Computed values

optB88-vdW//rev-vdW-DF2 run on HCOOH* dissociation to COOH* and H* on the Ru(10-15) surface at a Cp precoverage of 1.8 nm⁻², 1.69 nm² cell (remark: not checked against measurements) finished: ΔE_rxn (species adsorbed separately) = -0.73 eV
DD-RSH-CAM run on HfZrO4 (space group P21), cerium atom occupying a zirconium lattice site (Ce_Zr), an ordered alloy (remark: the carriers may be the host's own; a charge may not be stable; a further charge may be stable; not checked against measurements) finished: lowest stable charge state = -2 e
r²SCAN ΔSCF on r²SCAN+rVV10 geometries run on (101) face of alpha-cristobalite SiO2 with 2.4 O-bound trimethylsilyl groups and 2.4 OH groups per square nanometre, C atom (in a molecule with no bond to the surface; bonded to 3 H and N; one of 6 alike) of intact adsorbed HfCp(NMe2)3, coverage 0.61 per nm² (remark: its lab check passed, but had no case like this; one of several forms of this termination) finished: C 1s BE (vs. E_vac of the adsorbate-free surface, one-point calibration to experiment) = 290.01 eV
HSE06 on r²SCAN geometries run on amorphous In-Ga-Zn oxide (In:Ga:Zn = 3:1:1), O atom (bonded to 2 In, 1 Ga and 1 Zn at 1.91 to 2.29 Å), defect-free, quenched sample 7 (remark: such values missed their lab check; a learned potential made the glass) finished: electric quadrupole coupling constant C_Q of the O-17 nucleus = 3.57 MHz
rev-vdW-DF2 run on the reaction TiCpCl3* → TiCpCl2* + Cl* on Al-terminated γ-TiAl(110) precovered with 5.8 C2H5 per nm², 1.37 nm² cell (remark: this method missed its lab check on clean surfaces' barriers; the surface itself rearranges; the layer rearranges into a higher form than its reference, and a lower one may exist; may include a further rebuilding of the surface; a lower path, on which other bonds change too, may exist; it binds differently on the clean surface; the clean surface's value is doubtful) finished: transition-state energy relative to that on the clean surface, both referenced to the gas phase = 1.92 eV
PBEsol on r²SCAN geometries run on TiC (space group Fm-3m), iridium atom occupying a titanium lattice site (Ir_Ti) (remark: not checked against measurements) finished: defect formation energy of dissolved Ir, chemical potentials fixed by bulk Ir and bulk Ti = 3.60 eV
RPBE//rev-vdW-DF2 run on reaction Ru(chd)(CO)3* → Ru(cyclo[CH2CHCHCHCHCH])(CO)3* + H* on Al-terminated RuAl(100) precovered with 1.9 CH3CH(CH2)CH3 per nm², 1.61 nm² cell, chd: 1,3-cyclohexadiene (remark: it binds differently on the clean surface) finished: transition-state energy relative to that on the clean surface, both referenced to the gas phase = 0.81 eV
HISS run on zincblende SiGe (space group F-43m), silver atom occupying a silicon lattice site (Ag_Si), an ordered alloy, net spin 2 μB at charge +1 and 1 μB at charge 0 (remark: the spin is unsure; such values missed their lab check) finished: Eem for electron capture at q = +1 (vertical, if radiative) = 1.03 eV, vertical photoionization energy for electron emission from charge state 0 = 1.17 eV, vertical transition energy for radiative hole capture, initial charge state 0 = 0.18 eV, vertical absorption energy for exciting a valence band electron to the defect at charge +1 = 0.32 eV
r2SCAN meta-GGA run on zincblende InP (space group F-43m), nitrogen–oxygen defect pair (N_P–O_P), charge +1, Cs symmetry, local vibrational mode: the 3rd highest of 6, shared by the defect's N and O (remark: the structure may be metastable in r2SCAN) finished: harmonic ¹⁴N → ¹⁵N isotope shift for the defect N atom = -4.6 1/cm, harmonic ¹⁶O → ¹⁸O isotope shift for the defect O atom = -2.6 1/cm
RPBE on r²SCAN geometries run on bare Si(100), with buckled dimers (p(2×2)), one impact of a neutral 50 eV Ne atom, incident along the normal, on a line that passes 1.79 Å from Si at the top and 0.84 Å from Si 1.4 Å below the top, slab at 0 K, at the moment of the greatest force on the projectile (remark: not checked against measurements; one trajectory, not a mean) finished: PE vs. resting slab + distant projectile = 15.32 eV
harmonic transition-state theory on optB88-vdW//rev-vdW-DF2 run on reaction Ni(EtCp)* → Ni(cyclo[C(CHCH3)CHCHCHCH])* + H* on Ni/Si-terminated NiSi(010) (axes b < a < c) (remark: the same calculation in rev-vdW-DF2 missed its lab check on barriers; the barrier may be too low, as DFT didn't follow the whole path) finished: log10(k1/s⁻¹), forward step, T = 200 °C = 7.4, log10(k1/s⁻¹), forward step, T = 300 °C = 8.4, log10(k1/s⁻¹), forward step, T = 400 °C = 9.1
r²SCAN+rVV10 run on amorphous HfO2 with a surface OH density of 6.7 nm⁻², Cl atom (bonded to In; accepting an H bond from O; one of 2 alike) of intact adsorbed InCl3, coverage 0.84 per nm² (remark: one small patch, and a learned potential made the glass) finished: r(Cl-In) = 2.40 Å, H···acceptor distance of the hydrogen bond accepted from O = 2.10 Å, z − z(top heavy atom of the adsorbate-free surface) = 0.9 Å